Simulation summary

| formula | symmetry | functional | formation energy [eV per atom] |
|---|---|---|---|
| NbHfCN | No. 156 | PBEsol | -1.16 |
| ordered YSe₀.₇₅S₀.₂₅ | No. 221 | PET-OMAD-S (machine-learned potential) | -1.92 |
| WRe | Pm-3m | SevenNet-l3i5 (machine-learned potential) | 0.04 |
| TiTaGe2 | P4mm | PET-MAD-S 1.6 (machine-learned potential) | -0.32 |
| NbTa3 | P4/mmm | PET-MAD-S 1.6 (machine-learned potential) | 0.00 |
| ZrY₃B₈ | No. 191 | PET-OMAD-S (machine-learned potential) | -0.74 |
| ZrTaC₂ | No. 115 | PBE | -0.25 |
| Ti2CuAl | P4/mmm | MACE-MPA-0 (machine-learned potential) | -0.25 |